Compound  Symmetry  Theory  Remark  Magnetic moment per atom [μB/atom]
Ba2AgScO4  P4/mmm  r2SCAN  -  0.00
Fe5AlSi4  P4/mmm  r2SCAN  -  0.00
Ca3Ga2O6  I4/mmm  HSE06  -  0.00
Sr2Fe2Ge2N  C2/m  r2SCAN  -  0.00
AgCuCdSiTe4  I-4  r2SCAN+rVV10  -  0.00
Li2LaTa2O7  I4/mmm  r2SCAN  -  0.00
clinopyroxene NaGe2VO6  -  r2SCAN+U  -  0.00
LaPd5  P6/mmm  r2SCAN  -  0.00
Mg3MnNi2  Fd-3m  r2SCAN  the magnetic order is undecided  0.65
Ba3(AsO4)2 (barium arsenate)  R-3m  r2SCAN  -  0.00
YSe2S  Cmcm  HSE06+D3  -  0.00
La2Co17  R-3m  r2SCAN  -  1.51
MnCoB  Fmmm  r2SCAN  -  0.63
Mg2AlSbN4  Pmn21  r2SCAN  -  0.00
Y3MoO6  R-3  r2SCAN+U  -  0.00
BaCaSn2O6  P4/mmm  r2SCAN  -  0.00
Li4Cr2Si3O10  C2/c  r2SCAN+U  -  0.00
In3Te  R-3m  r2SCAN+rVV10  -  0.00
Cu2GaAlS4  I-4  r2SCAN  -  0.00
Rb2AgAs  Cmcm  r2SCAN  -  0.00
SiPN3  P21  r2SCAN+rVV10  -  0.00
Dy5Co19P12  P-62m  r2SCAN  4f moments left out  0.25
ScIn3S6  I41/amd  r2SCAN+rVV10  -  0.00
Ti3Zn3C  Fd-3m  r2SCAN  -  0.14
Si2BP  I-42d  r2SCANh  -  0.00
Cs2CuMnCl6  C2/m  r2SCANh  -  0.40
BaSr2O3  Fddd  r2SCAN  -  0.00
CaSbO2I  Cmcm  r2SCANh  -  0.00
Ti3NbIn2N2  P3m1  r2SCAN  the magnetic order is undecided  0.02
La11V12O36  P1  r2SCAN+U  -  0.00
V3S4  C2/m  r2SCAN+U  -  0.00
BaP2  P21/c  r2SCAN  -  0.00